Compound; Symmetry; System; Method; Remark; Result
substitutional In on an Hf site near the amorphous HfO2/amorphous InGa3Zn2O8 interface; -; a-HfO2 side, 5.7 Å from interface 2, site with 7 O nearest neighbors; HSE; "one site in one model; includes a wider rearrangement of the stack; involves a charge at which the stack's own anions bond to each other; not converged with the cell's size; this method missed its lab check"; "transition level above valence band of amorphous InGa3Zn2O8 (+1/-1) 1.01 eV; transition level below conduction band of amorphous InGa3Zn2O8 (+1/-1) 1.85 eV; transition level above valence band of amorphous HfO2 (+1/-1) 0.90 eV; transition level below conduction band of amorphous HfO2 (+1/-1) 4.65 eV"
CuCl(110) slab; -; ligand transfer Cl* + HI → I* + HCl, which hands I to a top Cu atom (originally bonded to 3 Cl), simulation cell with a 1.60 nm² cross-section parallel to the surface; RPBE//r2SCAN+rVV10; "r2SCAN+rVV10 missed its lab check on barriers; a lower path may exist; includes a rearrangement after desorption; the whole slab distorted, so it may not be the real surface"; overall barrier (largest rise from any state to a later one, desorption included) 0.35 eV
O_i in a-Ga-Zn-O (Ga:Zn = 5:1); -; mean across sites; HSE; "a learned potential made the glass; not checked against measurements, and a related check on crystals missed; the RPA puts such levels lower in energy"; transition level below conduction band (0/-2) 1.69 eV
monoclinic HfO2; P21/c; P on O's site, threefold O site, charge +1, P relaxed off the site, like an interstitial beside a vacancy, no free-carrier scattering, averaged over directions; r2SCAN + T-matrix and Boltzmann transport; "this method missed its lab check on dopants that give free carriers; the defect's scattering is probably a little low; the host's anharmonic force constants fit less well than usual"; "lattice thermal conductivity at 300 K (1e17 defects/cm³) 13.0 W/(m K); lattice thermal conductivity at 300 K (1e18 defects/cm³) 13.0 W/(m K); lattice thermal conductivity at 300 K (1e19 defects/cm³) 12.6 W/(m K); lattice thermal conductivity at 300 K (1e20 defects/cm³) 10.1 W/(m K); lattice thermal conductivity at 300 K (1e21 defects/cm³) 5.11 W/(m K)"
SiHCl2 adsorbed on Si-terminated MnP-type RhSi(011) (axes b < a < c) precovered with 4.4 PF3 per nm²; -; 1.58 nm² cell; rev-vdW-DF2; this method missed its lab check on clean surfaces; formation energy (against HCl(g), SiH4(g) and H2(g)) -1.75 eV
amorphous In-Ga oxide (In:Ga = 2:1); -; "H atom (of a hydroxyl; nearest O at 0.969 and 2.22 Å; its O has In at 2.15 Å (which has 6 O), In at 2.16 Å (6 O)) at interstitial H (charge +1; as a hydroxyl; nearest metals In at 2.5 Å, In at 2.6 Å, In at 2.8 Å, Ga at 2.9 Å and In at 3.0 Å)"; HSE06 on r2SCAN geometries; "such values missed their lab check, which had only other elements; a learned potential made the glass; includes a lasting rearrangement of the glass"; "quadrupole coupling C_Q of ²H 0.291 MHz; field-gradient asymmetry η 0.04"
β-trisilicon tetranitride; P63/m; As replacing N, N(6h) site, charge -2, As displaced off the lattice site; HSE; its small supercell probably lowers the symmetry; "distance from As to Si (the 2 nearest Si among the neighbors of As and of its starting site) 2.21 Å; stretching force constant between As and Si (the 2 nearest Si among the neighbors of As and of its starting site) 14.4 eV/Å²; distance from As to Si (the 3rd nearest Si among the neighbors of As and of its starting site) 2.22 Å; stretching force constant between As and Si (the 3rd nearest Si among the neighbors of As and of its starting site) 12.5 eV/Å²"
amorphous InGaZnO4 with 6.9 OH per nm²; -; band of the symmetric Mo-O stretch of O bonded to Mo (one mode per cell) at the reacting site before the step O-H* + O-MoO2Cl* → (O)2MoO2* + HCl (earlier: MoO2Cl2 binds at O-H and loses Cl as HCl), 1.2 nm² cell; rev-vdW-DF2; "not checked against measurements; one small patch, and a learned potential made the glass"; infrared intensity (per cell, field normal to the surface) 33 km/mol